Within r2SCAN-D4//ωB97X-D3(BJ), the gas-phase ion-pair formation e⁻ + WOF4(NHMe2) → WOF3(NHMe2)⁺ + F⁻ + e⁻ (remark: not checked against measurements) is found to have a 0 K thermochemical threshold energy of 8.87 eV.
Within B2GP-PLYP-D3(BJ)//ωB97X-D3(BJ), the gas-phase dissociative ionization e⁻ + HfF4(OH2) → HfF4 + H2O⁺ + 2 e⁻ (remark: not checked against measurements) is found to have a 0 K thermochemical threshold energy of 13.24 eV.
Within ωB97M-V//ωB97X-D3(BJ), the gas-phase dissociative electron attachment e⁻ + Zn(allyl)2 → Zn(allyl)⁻ + allyl (remark: not checked against measurements) is found to have a 0 K thermochemical threshold energy of 1.17 eV.
the gas-phase dissociative ionization e⁻ + Zn(OH)(Me-amd) → Zn(Me-amd)⁺ + OH + 2 e⁻ (Me-amd: N,N'-dimethylacetamidinato) was studied in B2GP-PLYP-D3(BJ)//ωB97X-D3(BJ) (remark: not checked against measurements), where its 0 K thermochemical threshold energy equals 10.75 eV.
the gas-phase dissociative electron attachment e⁻ + Zr(OtBu)4 → Zr(OtBu)3 + OtBu⁻ was studied in B2GP-PLYP-D3(BJ)//ωB97X-D3(BJ) (remark: not checked against measurements), where its 0 K thermochemical threshold energy equals 3.33 eV.
Within r2SCAN-D4//ωB97X-D3(BJ), the gas-phase dissociative ionization e⁻ + SiH2(SiMe3) → SiH2 + SiMe3⁺ + 2 e⁻ (remark: not checked against measurements) is found to have a 0 K thermochemical threshold energy of 9.05 eV.
the electron-attachment-induced cleavage of vapor-phase NiHBr into neutral NiBr and the atomic hydrogen anion was studied in r2SCAN-D4//ωB97X-D3(BJ) (remark: not checked against measurements), where its 0 K thermochemical threshold energy equals 1.97 eV.
Within r2SCAN-D4//ωB97X-D3(BJ), the gas-phase dissociative electron attachment e⁻ + ZnEt(nBu) → ZnEt⁻ + nBu (remark: not checked against measurements) is found to have a 0 K thermochemical threshold energy of 1.95 eV.
the gas-phase electron-impact dissociative ionization ZrF4(C2H4) + e⁻ → F⁺ + ZrF3(C2H4) + 2e⁻ was studied in ωB97M-V//ωB97X-D3(BJ) (remark: not checked against measurements), where its 0 K thermochemical threshold energy equals 23.46 eV.
the gas-phase ion-pair formation e⁻ + W(NtBu)(NMe2) → W(NMe2)⁻ + NtBu⁺ (rearranged) + e⁻ was studied in B2GP-PLYP-D3(BJ)//ωB97X-D3(BJ) (remark: not checked against measurements; a ground state's spin is unsure), where its 0 K thermochemical threshold energy equals 11.30 eV.
the gas-phase dissociative ionization e⁻ + As(OMe) → As + OCH3⁺ (rearranged) + 2 e⁻ was studied in ωB97M-V//ωB97X-D3(BJ) (remark: not checked against measurements), where its 0 K thermochemical threshold energy equals 9.86 eV.
the gas-phase dissociative ionization e⁻ + ZnH(tBu) → ZnH⁺ + tBu + 2 e⁻ was studied in ωB97M-V//ωB97X-D3(BJ) (remark: not checked against measurements), where its 0 K thermochemical threshold energy equals 10.34 eV.
the gas-phase dissociative ionization e⁻ + AlMe2(NMe2) → AlMe2 + NMe2⁺ + 2 e⁻ was studied in r2SCAN-D4//ωB97X-D3(BJ) (remark: not checked against measurements; a ground state's spin is unsure; the ion is taken intact, though it has a lower isomer), where its 0 K thermochemical threshold energy equals 12.39 eV.
Within B2GP-PLYP-D3(BJ)//ωB97X-D3(BJ), dissociative electron capture by ZrBr yielding Zr⁻ + Br in the gas phase (remark: not checked against measurements; includes a large, rough spin-orbit shift; a ground state's spin is unsure; an atom's spin-orbit lowering may be too small) is found to have a 0 K thermochemical threshold energy of 3.83 eV.
Within r2SCAN-D4//ωB97X-D3(BJ), ion-pair production in the gas phase (e + SnCl2Br → SnCl2⁺ + Br⁻ + e) (remark: not checked against measurements) is found to have a 0 K thermochemical threshold energy of 8.04 eV.
Within CCSD(T)//ωB97X-D3(BJ), the gas-phase dissociative electron attachment e⁻ + SnMeF3 → SnF3⁻ + CH3 (remark: not checked against measurements) is found to have a 0 K thermochemical threshold energy of -1.05 eV.
the gas-phase ion-pair formation e⁻ + CuCl2 → CuCl⁺ + Cl⁻ + e⁻ was studied in r2SCAN-D4//ωB97X-D3(BJ) (remark: not checked against measurements), where its 0 K thermochemical threshold energy equals 9.46 eV.
the gas-phase dissociative ionization e⁻ + MgH(OMe) → MgH + OCH3⁺ (rearranged) + 2 e⁻ was studied in CCSD(T)//ωB97X-D3(BJ) (remark: not checked against measurements), where its 0 K thermochemical threshold energy equals 11.41 eV.
Within B2GP-PLYP-D3(BJ)//ωB97X-D3(BJ), the NH3⁺ + SiF2 + 2e⁻ fragmentation channel of gas-phase SiF2(NH3) under electron impact (remark: not checked against measurements) is found to have a 0 K thermochemical threshold energy of 10.69 eV.
the gas-phase ion-pair formation e⁻ + Mg(NH2)2 → Mg(NH2)⁺ + NH2⁻ + e⁻ was studied in ωB97M-V//ωB97X-D3(BJ) (remark: not checked against measurements), where its 0 K thermochemical threshold energy equals 9.99 eV.
Within PBE0-D3(BJ)//ωB97X-D3(BJ), the gas-phase dissociative ionization e⁻ + Mg(iPr)Cl → MgCl + iPr⁺ + 2 e⁻ (remark: not checked against measurements) is found to have a 0 K thermochemical threshold energy of 9.36 eV.
the gas-phase dissociative ionization e⁻ + PbCl3 → PbCl2 + Cl⁺ + 2 e⁻ was studied in PBE0-D3(BJ)//ωB97X-D3(BJ) (remark: not checked against measurements), where its 0 K thermochemical threshold energy equals 14.15 eV.
Within r2SCAN-D4//ωB97X-D3(BJ), the gas-phase dissociative ionization e⁻ + MoCp2Br → MoCp2 + Br⁺ + 2 e⁻ (remark: not checked against measurements) is found to have a 0 K thermochemical threshold energy of 14.84 eV.
Within r2SCAN-D4//ωB97X-D3(BJ), the gas-phase ion-pair formation e⁻ + RhCp(C2Me2)(CO) → Rh(C2Me2)(CO)⁺ + Cp⁻ + e⁻ (C2Me2: 2-butyne) (remark: not checked against measurements) is found to have a 0 K thermochemical threshold energy of 8.42 eV.